Within r2SCAN meta-GGA, EuAg$_4$Sn (No. 216) is found to have a mean atomic volume of 21.0 Å3/atom.